Relaxed structures from a DFT study of the aqueous oxidation of the Si-Si bond of Si(OH)2-Si on an edge of a ten-atom cage cut from silicon and capped with H, as on a (100) face (a cluster model of silicon) by H2O2 with F⁻; 3 further explicit waters, its parts already together, multistep oxidation

They can include metastable forms and fragments. Learned potentials proposed many of the starting structures.

The reactants' complex (1 F, 24 H, 7 O and 10 Si atoms, charge -1, singlet), relaxed in B3LYP-D4 in a continuum of water:
42
pbc="F F F"
O 1.083 -1.727 -1.447
Si 1.262 -0.27 -0.682
O 2.832 0.013 -0.254
Si 0.7 1.448 -2.183
Si -1.585 1.466 -2.712
Si -2.853 1.638 -0.746
Si -2.302 3.641 0.348
Si -0.02 3.643 0.897
Si 1.224 3.457 -1.087
Si 0.392 1.837 2.341
Si -0.101 -0.177 1.244
Si -2.374 -0.179 0.66
O -1.478 -4.733 -0.83
O -1.074 -4.117 0.413
F 1.423 -3.745 0.01
O 2.573 -3.31 2.289
O 3.622 -0.823 2.147
O -1.278 -2.645 -2.527
H 1.249 -2.555 -0.88
H 3.145 -0.296 0.644
H 1.512 1.332 -3.432
H -1.959 0.223 -3.444
H -1.882 2.622 -3.603
H -4.306 1.638 -1.088
H -3.121 3.782 1.585
H -2.613 4.799 -0.537
H 0.325 4.924 1.581
H 0.907 4.624 -1.959
H 2.681 3.506 -0.781
H -0.442 2.003 3.564
H 1.82 1.84 2.768
H 0.177 -1.323 2.157
H -3.213 -0.08 1.888
H -2.735 -1.446 -0.032
H -1.479 -3.964 -1.466
H -0.082 -4.002 0.292
H 1.87 -3.36 2.953
H 2.117 -3.482 1.416
H 3.22 -1.727 2.254
H 3.201 -0.272 2.824
H -0.46 -2.215 -2.18
H -1.981 -1.989 -2.406

The products' complex (1 F, 24 H, 7 O and 10 Si atoms, charge -1, singlet), relaxed in B3LYP-D4 in a continuum of water:
42
pbc="F F F"
O -0.798 -2.549 0.853
Si 0.587 -1.685 0.668
O 1.683 -1.935 1.845
Si 1.503 -2.247 -1.406
Si -0.254 -2.767 -2.865
Si -1.592 -0.881 -3.265
Si -0.238 0.691 -4.363
Si 1.475 1.401 -2.923
Si 2.762 -0.438 -2.22
Si 0.469 2.558 -1.145
Si -0.852 1.051 0.071
Si -2.49 0.092 -1.324
O 0.189 -0.083 0.678
O -0.984 -0.077 4.302
F 1.573 -0.547 3.917
O 1.844 1.883 3.048
O -0.658 2.687 3.812
O -2.524 -1.49 2.604
H -1.468 -2.194 1.505
H 1.643 -1.378 2.699
H 2.406 -3.429 -1.278
H 0.279 -3.225 -4.18
H -1.069 -3.876 -2.298
H -2.719 -1.272 -4.162
H 0.344 0.071 -5.587
H -1.046 1.868 -4.79
H 2.382 2.332 -3.66
H 3.559 -0.894 -3.395
H 3.729 0.004 -1.175
H -0.372 3.657 -1.699
H 1.505 3.164 -0.262
H -1.538 1.72 1.208
H -3.381 1.207 -1.758
H -3.326 -0.892 -0.582
H -1.008 0.893 4.145
H -0.025 -0.309 4.176
H 1.804 0.947 3.395
H 2.559 2.311 3.541
H 0.263 2.488 3.503
H -1.139 2.934 3.008
H -3.103 -0.866 2.141
H -1.973 -0.929 3.219

An intermediate (1 F, 24 H, 7 O and 10 Si atoms, charge -1, singlet), relaxed in B3LYP-D4 in a continuum of water:
42
pbc="F F F"
O -1.788 1.181 -2.019
Si -0.572 0.632 -0.941
O 0.102 -0.394 -2.222
Si 1.301 2.048 -0.67
Si 3.23 0.811 -1.167
Si 3.356 -1.081 0.218
Si 3.522 -0.321 2.433
Si 1.584 0.879 2.999
Si 1.431 2.734 1.569
Si -0.255 -0.568 2.789
Si -0.474 -1.23 0.551
Si 1.463 -2.465 0.07
O -2.02 2.719 0.243
O -1.509 1.363 0.492
F -4.769 -1.36 -0.926
O -1.291 -2.542 -3.051
O -3.386 -0.854 -2.8
O -3.943 0.24 1.205
H -2.317 1.903 -1.641
H 0.231 0.067 -3.066
H 1.287 3.263 -1.544
H 3.234 0.396 -2.599
H 4.471 1.612 -0.949
H 4.583 -1.866 -0.115
H 3.69 -1.476 3.361
H 4.724 0.548 2.585
H 1.701 1.351 4.412
H 0.221 3.536 1.929
H 2.605 3.621 1.817
H 0.014 -1.744 3.67
H -1.481 0.09 3.319
H -1.654 -2.138 0.421
H 1.401 -3.101 -1.275
H 1.651 -3.571 1.056
H -1.419 3.268 0.779
H -2.843 -0.055 -2.558
H -1.232 -3.247 -2.389
H -0.702 -1.812 -2.712
H -4.154 -1.148 -1.753
H -2.709 -1.574 -2.917
H -3.068 0.605 0.941
H -4.218 -0.323 0.456

An intermediate (1 F, 24 H, 7 O and 10 Si atoms, charge -1, singlet), relaxed in B3LYP-D4 in a continuum of water:
42
pbc="F F F"
O 1.299 1.856 0.968
Si -0.335 1.795 0.548
O -1.108 3.183 -0.036
Si -1.636 -0.118 1.08
Si -0.609 -2.197 0.706
Si -0.126 -2.554 -1.557
Si -2.144 -2.497 -2.754
Si -3.152 -0.395 -2.483
Si -3.607 -0.097 -0.202
Si -1.647 1.256 -3.196
Si 0.232 1.252 -1.785
Si 1.252 -0.806 -2.284
O 1.898 1.795 3.71
O 0.651 1.943 4.423
F -0.748 2.381 2.238
O 3.56 -1.321 1.282
O 2.193 -0.835 3.586
O 3.761 1.155 0.136
H 1.495 1.956 1.927
H -1.501 3.726 0.665
H -2.082 -0.152 2.509
H -1.518 -3.277 1.192
H 0.646 -2.309 1.504
H 0.528 -3.885 -1.737
H -3.056 -3.574 -2.272
H -1.884 -2.755 -4.199
H -4.424 -0.353 -3.265
H -4.534 -1.174 0.254
H -4.325 1.196 -0.004
H -2.346 2.575 -3.168
H -1.309 0.993 -4.628
H 1.156 2.281 -2.376
H 1.497 -0.966 -3.749
H 2.58 -0.956 -1.622
H 2.02 0.796 3.69
H 0.018 2.101 3.677
H 2.993 -1.844 0.694
H 3.664 -0.45 0.82
H 2.675 -1.032 2.74
H 1.319 -1.239 3.47
H 2.833 1.447 0.326
H 3.819 1.098 -0.829

An intermediate (1 F, 24 H, 7 O and 10 Si atoms, charge -1, singlet), relaxed in B3LYP-D4 in a continuum of water:
42
pbc="F F F"
O -1.046 -0.228 -3.004
Si -1.333 -0.991 -1.585
O -0.03 -1.825 -1.046
Si -2.388 0.345 0.016
Si -1.392 2.459 0.319
Si -0.025 2.719 2.207
Si -1.171 1.82 4.044
Si -1.318 -0.501 3.751
Si -2.79 -0.905 1.971
Si 0.823 -1.391 3.373
Si 1.779 -0.607 1.373
Si 2.053 1.652 1.962
O 2.188 -2.268 -3.489
O 1.598 -3.287 -2.658
F -2.377 -2.155 -2.029
O 0.083 -1.739 -5.039
O 0.812 1.612 -3.132
O 2.666 0.02 -1.975
H -0.406 -1.172 -4.398
H 0.548 -1.415 -0.316
H -3.721 0.611 -0.608
H -0.65 2.826 -0.92
H -2.528 3.42 0.432
H 0.133 4.193 2.401
H -2.526 2.429 4.176
H -0.427 2.125 5.301
H -1.947 -1.109 4.964
H -4.175 -0.576 2.418
H -2.788 -2.35 1.602
H 1.588 -1.118 4.634
H 0.649 -2.878 3.352
H 3.202 -1.081 1.617
H 2.783 2.416 0.901
H 2.802 1.947 3.227
H 2.519 -0.807 -2.494
H 1.014 -2.766 -2.045
H 0.256 -1.169 -5.804
H 1.457 -2.065 -4.146
H 0.618 2.36 -2.546
H -0.376 0.526 -3.035
H 2.3 -0.184 -1.09
H 1.544 1.108 -2.683
